LaAg(SO₄)₂ (space group #164) | r2SCAN | first-neighbor distance r(S–O): 1.48 Å | first-neighbor distance r(Ag–O): 2.48 Å | first-neighbor distance r(La–O): 2.53 Å
C₁₄H₁₆ (space group #2) | r2SCAN+rVV10 | first-neighbor distance r(C–H): 1.08 Å | NN C–C separation: 1.34 Å
Cs₃CeY₂Te₆ (space group #12) | r2SCAN+rVV10 | first-neighbor distance r(Y–Te): 3.11 Å | first-neighbor distance r(Ce–Te): 3.20 Å | first-neighbor distance r(Cs–Te): 3.74 Å
C₁₂H₁₆Br₂N₄NiO₄ (space group #14) | r2SCAN+rVV10 | first-neighbor distance r(H–O): 0.98 Å | first-neighbor distance r(N–H): 1.02 Å | first-neighbor distance r(H–C): 1.08 Å | first-neighbor distance r(C–O): 1.25 Å | first-neighbor distance r(N–C): 1.32 Å | first-neighbor distance r(N–Ni): 2.01 Å
SmHoNCl₃ (space group #12) | r2SCAN+rVV10 | first-neighbor distance r(Ho–N): 2.21 Å | first-neighbor distance r(Sm–N): 2.34 Å | first-neighbor distance r(Ho–Cl): 2.73 Å | first-neighbor distance r(Sm–Cl): 2.81 Å
Rb₂Ag₂ZrTeS₃ (space group #1) | r2SCAN+rVV10 | first-neighbor distance r(Zr–S): 2.41 Å | first-neighbor distance r(Ag–S): 2.56 Å | first-neighbor distance r(Zr–Te): 2.78 Å | first-neighbor distance r(Rb–S): 3.48 Å
C₈H₁₇NO₈ (space group #2) | r2SCAN+rVV10 | first-neighbor distance r(H–O): 0.98 Å | first-neighbor distance r(H–N): 1.04 Å | first-neighbor distance r(C–H): 1.09 Å | first-neighbor distance r(C–O): 1.22 Å
KGeI₂Cl (space group #11) | r2SCAN+rVV10 | first-neighbor distance r(Ge–Cl): 2.29 Å | first-neighbor distance r(Ge–I): 2.83 Å | first-neighbor distance r(K–Cl): 3.11 Å